First-principles data

amorphous oxide of Ga and Zn in the atomic ratio 1:1, O atom (bonded to 1 Ga and 3 Zn; 3.75 Å from the defect) at an O vacancy (charge 0; the missing O was bonded to 1 Ga and 3 Zn; nearest metals Zn at 1.4 Å, Zn at 1.8 Å, Zn at 2.1 Å, Ga at 2.2 Å and Ga at 3.5 Å) / r2SCAN meta-GGA (remark: such values missed their lab check; a learned potential made the glass) / electric quadrupole coupling constant C_Q of the O-17 nucleus -3.14 MHz / EFG asymmetry parameter η 0.89
amorphous In-Ga-Zn oxide (In:Ga:Zn = 3:2:1), O atom (bonded to 3 In and 1 Zn; 3.49 Å from the defect) at an O vacancy holding two H (charge 0; as two H on metals; the missing O was bonded to 3 In and 1 Ga; nearest metals In at 2.1 Å, Ga at 2.2 Å, In at 2.4 Å, In at 2.4 Å and Ga at 3.7 Å) / r2SCAN meta-GGA (remark: such values missed their lab check; a learned potential made the glass) / electric quadrupole coupling constant C_Q of the O-17 nucleus 3.64 MHz / EFG asymmetry parameter η 0.88
In-Ga-Zn oxide (amorphous, 10:1:1 metal atomic ratio), O atom (bonded to 4 In; 2.99 Å from the defect) at interstitial H (charge -1; as H on metal; nearest metals Zn at 1.8 Å, In at 1.9 Å, In at 2.9 Å, In at 3.3 Å and In at 3.4 Å) / r2SCAN meta-GGA (remark: such values missed their lab check; a learned potential made the glass; the structure isn't a minimum in HSE06; usually not the lowest form at this charge) / electric quadrupole coupling constant C_Q of the O-17 nucleus -2.86 MHz / EFG asymmetry parameter η 0.27
amorphous In-Zn oxide (In:Zn = 2:1), O atom (bonded to 3 In; 3.74 Å from the defect) at an O vacancy (charge 0; the missing O was bonded to 3 In; nearest metals In at 1.7 Å, In at 2.3 Å, In at 2.5 Å, In at 3.0 Å and In at 3.2 Å) / HSE06 on r2SCAN geometries (remark: such values missed their lab check; a learned potential made the glass; the structure isn't a minimum in HSE06) / electric quadrupole coupling constant C_Q of the O-17 nucleus 6.04 MHz
In-Ga-Zn oxide (amorphous, 2:3:1 metal atomic ratio), O atom (bonded to 2 In and 1 Zn; 3.47 Å from the defect) at interstitial H (charge +1; as a hydroxyl; nearest metals Zn at 2.3 Å, Ga at 2.6 Å, In at 2.6 Å, In at 2.7 Å and Ga at 2.9 Å) / HSE06 on r2SCAN geometries (remark: such values missed their lab check; a learned potential made the glass) / electric quadrupole coupling constant C_Q of the O-17 nucleus -2.55 MHz
amorphous oxide of In and Zn in the atomic ratio 1:2, O atom (bonded to 1 In and 3 Zn; 3.69 Å from the defect) at interstitial H (charge +1; as a hydroxyl; nearest metals Zn at 2.2 Å, Zn at 2.5 Å, In at 2.6 Å, In at 2.6 Å and In at 2.8 Å) / r2SCAN meta-GGA (remark: such values missed their lab check; a learned potential made the glass) / electric quadrupole coupling constant C_Q of the O-17 nucleus 2.15 MHz / EFG asymmetry parameter η 0.73
In-Ga-Zn oxide (amorphous, 1:1:2 metal atomic ratio), O atom (neighbours Ga at 1.93 Å (which has 4 O), Zn at 1.99 Å (3 O), Zn at 2.01 Å (4 O), Zn at 2.03 Å (4 O); 2.59 Å from the defect) at an O vacancy holding one H (charge -1; as H on metal; the missing O was bonded to 2 In and 2 Zn; nearest metals Zn at 1.9 Å, In at 2.1 Å, Zn at 2.7 Å, In at 3.0 Å and Ga at 3.2 Å) / LAK on r2SCAN geometries (remark: such values missed their lab check; a learned potential made the glass; metals trap two of the electrons, and in HSE06 such forms are almost never as stable as charge +1) / electric quadrupole coupling constant C_Q of the O-17 nucleus 2.18 MHz / EFG asymmetry parameter η 0.53
In-Ga-Zn oxide (amorphous, 1:4:1 metal atomic ratio), O atom (bonded to 1 In and 2 Ga; 3.62 Å from the defect) at interstitial H (charge +1; as a hydroxyl; nearest metals Ga at 2.4 Å, Ga at 2.6 Å, In at 2.6 Å, Zn at 2.8 Å and In at 3.3 Å) / HSE06 on r2SCAN geometries (remark: such values missed their lab check; a learned potential made the glass; includes a lasting rearrangement of the glass) / electric quadrupole coupling constant C_Q of the O-17 nucleus 5.52 MHz
amorphous oxide of In and Zn in the atomic ratio 1:5, O atom (bonded to 1 In and 3 Zn; 2.97 Å from the defect) at an O vacancy holding one H (charge +1; as H on metal; the missing O was bonded to 2 In and 2 Zn; nearest metals Zn at 2.0 Å, Zn at 2.0 Å, In at 2.2 Å, In at 2.9 Å and Zn at 3.2 Å) / HSE06 on r2SCAN geometries (remark: such values missed their lab check; a learned potential made the glass) / electric quadrupole coupling constant C_Q of the O-17 nucleus -3.48 MHz
amorphous In-Ga-Zn oxide (In:Ga:Zn = 2:1:2), O atom (bonded to 1 In, 1 Ga and 1 Zn; to 1 In, 1 Ga and 2 Zn without the defect; 2.80 Å from the defect) at interstitial H (charge +1; as a hydroxyl; nearest metals Ga at 2.4 Å, Zn at 2.4 Å, Ga at 2.9 Å, Zn at 3.0 Å and In at 3.3 Å) / LAK on r2SCAN geometries (remark: such values missed their lab check; a learned potential made the glass; the sign means little, as η is near 1) / electric quadrupole coupling constant C_Q of the O-17 nucleus 4.26 MHz
In-Ga-Zn oxide (amorphous, 4:1:1 metal atomic ratio), O atom (bonded to 2 Ga and 1 Zn; 3.08 Å from the defect) at an O vacancy holding one H (charge -1; as H on metal; the missing O was bonded to 1 In and 2 Ga; nearest metals Ga at 1.6 Å, In at 1.7 Å, Ga at 2.1 Å, In at 3.5 Å and In at 3.6 Å) / LAK on r2SCAN geometries (remark: such values missed their lab check; a learned potential made the glass; it may ionize in a larger cell; metals trap two of the electrons, and in HSE06 such forms are almost never as stable as charge +1) / electric quadrupole coupling constant C_Q of the O-17 nucleus 4.73 MHz
amorphous In-Ga-Zn oxide (In:Ga:Zn = 3:1:1), O atom (bonded to 3 In and 1 Zn; 2.56 Å from the defect) at interstitial H (charge +1; as a hydroxyl; nearest metals Zn at 2.4 Å, Zn at 2.4 Å, In at 2.7 Å, In at 2.9 Å and Ga at 3.0 Å) / HSE06 on r2SCAN geometries (remark: such values missed their lab check; a learned potential made the glass) / electric quadrupole coupling constant C_Q of the O-17 nucleus -1.80 MHz
amorphous oxide of In and Ga in the atomic ratio 2:1, O atom (bonded to 2 In and 1 Ga; 3.08 Å from the defect) at an O vacancy (charge 0; the missing O was bonded to 1 In and 2 Ga; nearest metals In at 1.5 Å, Ga at 1.9 Å, In at 3.2 Å, Ga at 3.2 Å and Ga at 3.4 Å) / LAK on r2SCAN geometries (remark: such values missed their lab check; a learned potential made the glass; includes a lasting rearrangement of the glass) / electric quadrupole coupling constant C_Q of the O-17 nucleus 4.31 MHz
amorphous Ga-Zn oxide (Ga:Zn = 5:1), O atom (bonded to 3 Ga and 1 Zn; to 2 Ga and 2 Zn without the defect; 3.73 Å from the defect) at interstitial H (charge -1; as a hydroxyl; nearest metals Ga at 2.3 Å, Ga at 2.4 Å, Ga at 2.6 Å, Ga at 2.7 Å and Zn at 3.1 Å) / HSE06 on r2SCAN geometries (remark: such values missed their lab check; a learned potential made the glass; metals trap two of the electrons) / electric quadrupole coupling constant C_Q of the O-17 nucleus -3.94 MHz
amorphous Ga-Zn oxide (Ga:Zn = 1:2), O atom (bonded to 1 Ga and 3 Zn; 3.02 Å from the defect) at interstitial H (charge +1; as a hydroxyl; nearest metals Zn at 2.4 Å, Ga at 2.4 Å, Zn at 2.5 Å, Zn at 2.7 Å and Ga at 2.9 Å) / LAK on r2SCAN geometries (remark: such values missed their lab check; a learned potential made the glass; the sign means little, as η is near 1) / electric quadrupole coupling constant C_Q of the O-17 nucleus 2.35 MHz
amorphous Ga2O3, O atom (bonded to 3 Ga; 2.33 Å from the defect) at an O vacancy (charge +2; the missing O was bonded to 4 Ga; nearest metals Ga at 2.1 Å, Ga at 2.2 Å, Ga at 2.3 Å, Ga at 2.5 Å and Ga at 3.4 Å) / r2SCAN meta-GGA (remark: such values missed their lab check; a learned potential made the glass) / electric quadrupole coupling constant C_Q of the O-17 nucleus 7.61 MHz / EFG asymmetry parameter η 0.41
In-Ga-Zn oxide (amorphous, 2:1:1 metal atomic ratio), O atom (bonded to 4 In at 2.07 to 2.33 Å), defect-free, melt-quenched sample 8 / r2SCAN meta-GGA (remark: such values missed their lab check; a learned potential made the glass; the sign means little, as η is near 1) / electric quadrupole coupling constant C_Q of the O-17 nucleus -1.20 MHz / EFG asymmetry parameter η 0.95
amorphous oxide of Ga and Zn in the atomic ratio 1:5, O atom (bonded to 4 Zn; 3.96 Å from the defect) at interstitial H (charge -1; as a hydroxyl; nearest metals Ga at 2.4 Å, Zn at 2.6 Å, Zn at 2.7 Å, Zn at 2.8 Å and Zn at 2.8 Å) / HSE06 on r2SCAN geometries (remark: such values missed their lab check; a learned potential made the glass; metals trap two of the electrons, and in HSE06 such forms are almost never as stable as charge +1; includes a lasting rearrangement of the glass) / electric quadrupole coupling constant C_Q of the O-17 nucleus 1.90 MHz
amorphous oxide of In and Ga in the atomic ratio 1:5, O atom (bonded to 1 In and 2 Ga at 1.84 to 2.14 Å), defect-free, melt-quenched sample 8 / r2SCAN meta-GGA (remark: such values missed their lab check; a learned potential made the glass) / electric quadrupole coupling constant C_Q of the O-17 nucleus 5.34 MHz / EFG asymmetry parameter η 0.67
amorphous In-Ga-Zn oxide (In:Ga:Zn = 1:1:4), O atom (neighbours Ga at 1.91 Å (which has 4 O), Ga at 1.98 Å (4 O), Zn at 2.03 Å (4 O), In at 2.29 Å (5 O); 3.05 Å from the defect) at an O vacancy (charge +2; the missing O was bonded to 2 In and 2 Zn; nearest metals Zn at 2.2 Å, Zn at 2.2 Å, Ga at 2.7 Å, In at 2.8 Å and In at 2.9 Å) / r2SCAN meta-GGA (remark: such values missed their lab check; a learned potential made the glass; the sign means little, as η is near 1) / electric quadrupole coupling constant C_Q of the O-17 nucleus -2.25 MHz / EFG asymmetry parameter η 0.98
amorphous oxide of In and Zn in the atomic ratio 1:3, O atom (bonded to 1 In and 3 Zn; 3.63 Å from the defect) at interstitial H (charge +1; as a hydroxyl; nearest metals Zn at 2.3 Å, Zn at 2.4 Å, Zn at 2.5 Å, Zn at 2.8 Å and In at 3.3 Å) / LAK on r2SCAN geometries (remark: such values missed their lab check; a learned potential made the glass; includes a lasting rearrangement of the glass) / electric quadrupole coupling constant C_Q of the O-17 nucleus -0.97 MHz
In-Ga-Zn oxide (amorphous, 1:3:2 metal atomic ratio), O atom (bonded to 1 In and 2 Ga at 1.85 to 2.17 Å), defect-free, melt-quenched sample 6 / HSE06 on r2SCAN geometries (remark: such values missed their lab check; a learned potential made the glass) / electric quadrupole coupling constant C_Q of the O-17 nucleus 5.08 MHz
amorphous In-Zn oxide (In:Zn = 5:1), O atom (bonded to 3 In and 1 Zn; 2.79 Å from the defect) at an O vacancy holding two H (charge +2; as one H on metal and a hydroxyl; the missing O was bonded to 3 In; nearest metals In at 2.0 Å, In at 2.3 Å, In at 2.7 Å, Zn at 2.8 Å and In at 3.5 Å) / r2SCAN meta-GGA (remark: such values missed their lab check; a learned potential made the glass) / electric quadrupole coupling constant C_Q of the O-17 nucleus 2.80 MHz / EFG asymmetry parameter η 0.84
amorphous In-Ga oxide (In:Ga = 1:1), O atom (bonded to 1 In and 2 Ga; 2.95 Å from the defect) at an O vacancy holding two H (charge +2; as one H on metal and a hydroxyl; the missing O was bonded to 3 Ga; nearest metals Ga at 1.9 Å, Ga at 2.0 Å, Ga at 2.4 Å, In at 3.3 Å and Ga at 3.3 Å) / r2SCAN meta-GGA (remark: such values missed their lab check; a learned potential made the glass) / electric quadrupole coupling constant C_Q of the O-17 nucleus 5.66 MHz / EFG asymmetry parameter η 0.30
amorphous oxide of In and Zn in the atomic ratio 1:1, O atom (bonded to 2 In and 2 Zn; 3.21 Å from the defect) at an O vacancy (charge +2; the missing O was bonded to 4 In; nearest metals In at 2.6 Å, In at 2.7 Å, In at 2.7 Å, In at 2.8 Å and Zn at 3.4 Å) / LAK on r2SCAN geometries (remark: such values missed their lab check; a learned potential made the glass; includes a lasting rearrangement of the glass) / electric quadrupole coupling constant C_Q of the O-17 nucleus -2.29 MHz
amorphous In-Ga-Zn oxide (In:Ga:Zn = 1:3:6), O atom (bonded to 1 Ga and 3 Zn; 3.96 Å from the defect) at interstitial H (charge -1; as H on metal; nearest metals Zn at 1.6 Å, Zn at 1.8 Å, Zn at 2.6 Å, Ga at 2.9 Å and Ga at 3.4 Å) / HSE06 on r2SCAN geometries (remark: such values missed their lab check; a learned potential made the glass; usually not the lowest form at this charge; includes a lasting rearrangement of the glass) / electric quadrupole coupling constant C_Q of the O-17 nucleus -3.00 MHz
amorphous oxide of In and Ga in the atomic ratio 1:2, O atom (bonded to 1 In and 2 Ga; 1.77 Å from the defect) at interstitial H (charge +1; as a hydroxyl; nearest metals Ga at 2.5 Å, In at 2.6 Å, Ga at 2.6 Å, In at 2.7 Å and In at 2.9 Å) / LAK on r2SCAN geometries (remark: such values missed their lab check; a learned potential made the glass) / electric quadrupole coupling constant C_Q of the O-17 nucleus 4.63 MHz
In-Ga-Zn oxide (amorphous, 2:1:3 metal atomic ratio), O atom (bonded to 2 In and 1 Zn; 3.06 Å from the defect) at an O vacancy holding one H (charge -1; as H on metal; the missing O was bonded to 1 In and 2 Zn; nearest metals Zn at 1.2 Å, In at 1.8 Å, Zn at 2.0 Å, Zn at 3.2 Å and Zn at 3.3 Å) / LAK on r2SCAN geometries (remark: such values missed their lab check; a learned potential made the glass; it may ionize in a larger cell; metals trap two of the electrons, and in HSE06 such forms are almost never as stable as charge +1) / electric quadrupole coupling constant C_Q of the O-17 nucleus 4.76 MHz
amorphous oxide of Ga and Zn in the atomic ratio 2:1, O atom (bonded to 1 Ga and 2 Zn; 3.54 Å from the defect) at an O vacancy (charge 0; the missing O was bonded to 2 Ga and 2 Zn; nearest metals Zn at 2.1 Å, Ga at 2.2 Å, Ga at 2.2 Å, Zn at 2.3 Å and Ga at 3.5 Å) / HSE06 on r2SCAN geometries (remark: such values missed their lab check; a learned potential made the glass) / electric quadrupole coupling constant C_Q of the O-17 nucleus 5.46 MHz
In-Ga-Zn oxide (amorphous, 1:2:1 metal atomic ratio), O atom (bonded to 1 In and 2 Ga at 1.85 to 2.06 Å), defect-free, melt-quenched sample 6 / HSE06 on r2SCAN geometries (remark: such values missed their lab check; a learned potential made the glass) / electric quadrupole coupling constant C_Q of the O-17 nucleus 6.10 MHz
In<sub>2</sub>O<sub>3</sub> with an amorphous structure, O atom (bonded to 4 In at 2.12 to 2.40 Å), defect-free, melt-quenched sample 7 / r2SCAN meta-GGA (remark: such values missed their lab check; a learned potential made the glass) / electric quadrupole coupling constant C_Q of the O-17 nucleus 3.41 MHz / EFG asymmetry parameter η 0.86
In-Ga-Zn oxide (amorphous, 3:1:2 metal atomic ratio), O atom (bonded to 3 In and 1 Ga; 3.31 Å from the defect) at an O vacancy holding two H (charge 0; as two H on metals; the missing O was bonded to 1 In and 2 Zn; nearest metals Zn at 2.0 Å, In at 2.0 Å, Zn at 2.3 Å, In at 3.2 Å and Ga at 3.5 Å) / r2SCAN meta-GGA (remark: such values missed their lab check; a learned potential made the glass) / electric quadrupole coupling constant C_Q of the O-17 nucleus -1.29 MHz / EFG asymmetry parameter η 0.24